Calculated properties

With optB88-vdW//r2SCAN+rVV10, we obtain for the reaction RuCp2 → C10H9Ru* + H* (by C-H scission, on the surface's metal atoms; RuCp2 = bis(cyclopentadienyl)ruthenium) on Mo(110), with half a layer of O in threefold hollows (2×1) (1.12 nm² cell) (remark: not checked against measurements) an energy of the adsorbed products relative to the separated reactants of -0.75 eV.
Calculations on the reaction Mo(CO)6 → Mo(CO)5* + CO at a full inhibitor layer of (dimethylamino)dimethyl(octyl)silane (bound by SiMe2(nOct)(NMe2) + H* → SiC10H23* + C2H7N; 2.8 per nm²) on amorphous SiO2 with 4.1 OH per nm² (1.45 nm² cell) with HSE06-D3(BJ)//r2SCAN+rVV10 (remark: not checked against measurements; one patch of a glass that a learned potential made; the slab has a lower form) yield an energy of the adsorbed products relative to the separated reactants of 2.16 eV.
With transition-state theory on r2SCAN+rVV10, we obtain for the reaction Ru(tmm)(CO)3 → Ru(tmm)(CO)2* + CO* (Ru(tmm)(CO)3 = tricarbonyl(trimethylenemethane)ruthenium) at a full inhibitor layer of pyridine (bound by pyridine → C5H4N* + ½ H2; 4.7 per nm²), less one molecule per cell, on bare (111) face of copper (1.48 nm² slab cell, gas phase at 10 Pa) (remark: not checked against measurements; an unconfirmed saddle; the inhibitors move aside, over an unknown barrier; with estimated vibrations) a log10(ν / s⁻¹) of the reaction out of the adsorbed state at 250 °C of 12.6, a log10(k/s⁻¹) from the adsorbed state at 250 °C of -1.8, a base-10 logarithm of the reverse rate coefficient in s⁻¹ at 250 °C of 9.7 and a log10 of the forward rate per site in s⁻¹ at 250 °C, ignoring the reverse reaction of -10.5.
With r2SCAN+rVV10, we obtain for the reaction Ru(tmm)(CO)3 → C7H5O3Ru* + H* (by C-H scission; Ru(tmm)(CO)3 = tricarbonyl(trimethylenemethane)ruthenium) at a full inhibitor layer of phenol (bound by phenol → C6H5O* + ½ H2; 2.5 per nm²) on bare (0001) face of ruthenium (lateral cell area: 1.57 nm²) a reacting C-H distance at the transition state of 1.50 Å, a reacting H-Ru distance at the transition state of 1.62 Å and a reacting C-Ru distance at the transition state of 2.14 Å.
With rev-vdW-DF2//r2SCAN+rVV10, we obtain for the reaction AlMe2(OiPr) → AlMe(OiPr)* + Me* (AlMe2(OiPr) = isopropoxodimethylaluminium) on amorphous-like RuO2 layer on Ru(0001) with 3.8 surface OH per nm² (modelling Ru's native oxide) (lateral cell area: 1.57 nm²) (remark: r2SCAN+rVV10 missed its lab check on barriers; a higher saddle may lie on the way; a lower, reacted state exists; a structure isn't fully relaxed; its electronic state is in doubt; one patch of a glass that a learned potential made; the adsorbed molecule has a nearly broken bond; the reference surface relaxed to a lower form) a surface reaction barrier starting from the adsorbed state of 0.10 eV.
With transition-state theory on rev-vdW-DF2//r2SCAN+rVV10, we obtain for the reaction ZrCp(NMe2)3 → Zr(C5H5)(NMe2)2* + NMe2* (ZrCp(NMe2)3 = (cyclopentadienyl)tris(dimethylamido)zirconium) at a full inhibitor layer of butanethiol (bound by BuSH → C4H9S* + ½ H2; 6.1 per nm²) on bare W(110) (1.48 nm² cell, gas at 10 Pa) (remark: not checked against measurements; a surface atom is drawn up, over an unknown barrier; from a constrained structure, not a true saddle; with estimated vibrations) a log10(k/s⁻¹) from the adsorbed state at 250 °C of -87.8.
With r2SCAN+rVV10, we obtain for the reaction Ru(tmm)(CO)3 → RuC7H6O3* (in which the surface's O-H bond parts; Ru(tmm)(CO)3 = tricarbonyl(trimethylenemethane)ruthenium) at a full inhibitor layer of (dimethylamino)trimethylsilane (bound by SiMe3(NMe2) + H* → SiC3H9* + C2H7N; 3.1 per nm²) on hydroxylated monoclinic HfO2(-111), with 2.3 terminal OH and 2.3 bridging OH per nm² (1.31 nm² cell) (remark: not checked against measurements; other bonds change too) an energy of the adsorbed products relative to the separated reactants of 2.65 eV.
With transition-state theory on r2SCAN+rVV10, we obtain for the reaction [C4H9S]* + AlH3(NMe3) → H* + [C4H9S]AlH2(NMe3) (AlH3(NMe3) = trihydrido(trimethylamine)aluminium) at a full inhibitor layer of butanethiol (bound by BuSH → C4H9S* + ½ H2; 5.6 per nm²) on bare TiN(100) (1.78 nm² cell, gas at 10 Pa) (remark: not checked against measurements; a higher saddle may lie on the way; from a constrained structure, not a true saddle; other bonds change too; the reference layer relaxed to a lower form; the top is only an upper limit; the top may be a constrained point on the way into the layer; with estimated vibrations) a base-10 logarithm of the reverse rate coefficient in s⁻¹ at 250 °C of 5.7.